## homogeneous gas reaction in which CoCl2 oxidatively adds H2O to afford CoH(OH)Cl2
PW6B95-D3(BJ)//ωB97X-D3(BJ) results
remark: the same calculation in ωB97M-V missed its lab check on activation energies
activation enthalpy at 298 K (from separated reactants, doublet path): 263.1 kJ/mol

## homogeneous gas-phase addition reaction MoO2(acac)2 + NH3 → Mo(NH2O)(acac)2(OH), acac: acetylacetonate
ωB97M-V//ωB97X-D3(BJ) results
remark: not checked against measurements
activation enthalpy at 298 K (from separated reactants, triplet path): 279.4 kJ/mol